First-principles data

Compound & System & Theory & Remark & avg. effective CN of Ba & Mean barium bond length ⟨d⟩ [Å] & Average q$_{Bader}$(Ba) [e] & Minimum distance r$_{min}$ from Ba to the O vacancy site [Å] & Mean Δ(bond vector) far from dopants [Å] \\
\hline
a free-standing (001) film of 6 cation layers cut from monoclinic (P21/c) Hf0.5Zr0.5O2 & Hf and Zr in alternate planes, 2×1 cell, bare, doped with 1 Ba for Hf and 1 O vacancy per 53 Å² cell, dopants in the outermost cation layer at the face with the lower vacuum level before doping & r2SCAN+rVV10 & not checked against measurements; includes a lasting rearrangement of the host & 4.2 & 2.597 & 1.60 & 2.54 & 0.02 \\